Calculated properties

ScNbIr2Sb2 (space group Pmn21) | r²SCAN (remark: signs depend on the cell's orientation) | second harmonic generation (SHG) coefficient d31: 36.8 pm/V | second harmonic generation (SHG) coefficient d32: -35.2 pm/V | second harmonic generation (SHG) coefficient d33: -30.7 pm/V
HgZnS2 (space group Pmn21) | r²SCAN (remark: signs depend on the cell's orientation) | second harmonic generation (SHG) coefficient d33: -34.7 pm/V | second harmonic generation (SHG) coefficient d31: 13.6 pm/V | second harmonic generation (SHG) coefficient d32: 12.2 pm/V
ZnTiN2 (space group P3m1, #156) | r²SCAN (remark: signs depend on the cell's orientation) | second harmonic generation (SHG) coefficient d33: 33.9 pm/V | second harmonic generation (SHG) coefficient d31: -21.5 pm/V | second harmonic generation (SHG) coefficient d22: 20.5 pm/V
BaLaZnNbO6 (space group P1, #1) | r²SCAN (remark: signs depend on the cell's orientation) | second harmonic generation (SHG) coefficient d22: -3.17 pm/V | second harmonic generation (SHG) coefficient d12: -3.10 pm/V | second harmonic generation (SHG) coefficient d33: 2.98 pm/V | second harmonic generation (SHG) coefficient d31: -1.77 pm/V | second harmonic generation (SHG) coefficient d11: 1.69 pm/V | second harmonic generation (SHG) coefficient d23: 1.58 pm/V